## NaLi2MoF6 (R-3, rhombohedral), O_F, substituted fraction x = 1/24
DD-r2SCANH results
theoretical widest gap near the Fermi level: 5.680 eV
theoretical gap between filled and empty levels: 5.680 eV
net spin moment of the cell: 11 μB
largest spin moment on one atom: 2.047 μB

## SrBi2HfO6 (R3, rhombohedral), Pb_Bi (site 2 of 2), substituted fraction x = 1/6
RS-DDH results
remark: doubtful: the run may have ended in a false, metastable or unconverged electronic or spin state
theoretical widest gap near the Fermi level: 2.909 eV
theoretical gap between filled and empty levels: 0.000 eV
net spin moment of the cell: 0.500 μB
largest spin moment on one atom: 0.087 μB